We ran DLPNO-CCSD(T)/CBS//B3LYP-D4 plus ωB97M-V/SMD solvation on the aqueous cleavage of the Si-Si bond of SiH2-SiH2 in the ring SiH2(SiH2)4 (a cluster model of amorphous silicon) by F⁻ (3 further explicit waters, etchant at 1 mol/L, associative path) (remark: this method missed its lab check; the change with temperature is unreliable) and found that its log10 of the Eyring rate per bond in s⁻¹ (80 °C, 1 mol/L of etchant) is -2.9.

We ran r2SCAN-D4/SMD//B3LYP-D4 on aqueous-phase Ge–O bond scission by HF + H<sub>3</sub>O⁺ in the GeO<sub>2</sub> model cluster Ge(OH)F<sub>2</sub>-OGe(OH)<sub>3</sub> (3 extra explicit H2O, [preassociated etchant] = 1 M, associative mechanism) (remark: this method missed its lab check; the change with temperature is unreliable) and found that its log10 of the Eyring rate per bond in s⁻¹ (80 °C, 1 mol/L of preassociated etchant) is 6.5.

We ran PBE0-D3(BJ)/SMD//B3LYP-D4 on Ge-Si bond breaking by HF<sub>2</sub>⁻(aq) in SiGe modeled as a GeH(SiH<sub>3</sub>)F-SiH<sub>3</sub> cluster (3 additional explicit H₂O, etchant at 1 mol L⁻¹, associative reaction path) (remark: this method missed its lab check; the change with temperature is unreliable; rough, as its top isn't a saddle; ωB97M-V's barriers for Ge and SiGe are far above those from measured etch rates) and found that its log10 of the Eyring rate per bond in s⁻¹ (80 °C, 1 mol/L of etchant) is -10.8.

We ran r2SCAN-D4/SMD//B3LYP-D4 on Ge-Si bond breaking by OH⁻(aq) in SiGe modeled as a GeH(SiH<sub>3</sub>)<sub>2</sub>-SiH<sub>3</sub> cluster (1 M etchant, +3 explicit H2O, direct reaction, no adduct formed) (remark: this method missed its lab check; the change with temperature is unreliable; ωB97M-V's barriers for Ge and SiGe are far above those from measured etch rates) and found that its log10 of the Eyring rate per bond in s⁻¹ (80 °C, 1 mol/L of etchant) is -8.0.